[r2SCAN] orthorhombic LiRaYS3 (Cmcm): Li–S nearest-neighbor distance = 2.39 Å, Y–S nearest-neighbor distance = 2.72 Å, Ra–S nearest-neighbor distance = 3.26 Å
[r2SCAN] LaRe2Si2 (Imma): shortest Si–Si distance = 2.40 Å, Re–Si nearest-neighbor distance = 2.52 Å, La–Si nearest-neighbor distance = 3.22 Å
[r²SCAN+rVV10] C15H11N5O (P-1): C–H nearest-neighbor distance = 1.08 Å, shortest N–N distance = 1.30 Å, C–N nearest-neighbor distance = 1.32 Å, shortest C–C distance = 1.36 Å, O–N nearest-neighbor distance = 1.36 Å
[r2SCAN] monoclinic Y2Ti4Al3N3 (C2/c): Ti–N nearest-neighbor distance = 2.07 Å, Y–N nearest-neighbor distance = 2.42 Å, shortest Al–Al distance = 2.73 Å
[r2SCAN] orthorhombic SrCu3In3 (Pmmn): shortest Cu–Cu distance = 2.54 Å, Cu–In nearest-neighbor distance = 2.66 Å, Sr–Cu nearest-neighbor distance = 3.12 Å
[r²SCAN+rVV10] orthorhombic (NH4)2Cd3(SO4)3(OH)2·2H2O (Cmc21): H–O nearest-neighbor distance = 0.97 Å, N–H nearest-neighbor distance = 1.03 Å, S–O nearest-neighbor distance = 1.47 Å, Cd–O nearest-neighbor distance = 2.23 Å
[r2SCAN] Ca2NiPtZn (Imm2): Ni–Zn nearest-neighbor distance = 2.46 Å, Pt–Zn nearest-neighbor distance = 2.59 Å, Ca–Ni nearest-neighbor distance = 2.97 Å
[r²SCAN+rVV10] Rb2AgAsS4 (Fddd): As–S nearest-neighbor distance = 2.18 Å, Ag–S nearest-neighbor distance = 2.61 Å, Rb–S nearest-neighbor distance = 3.36 Å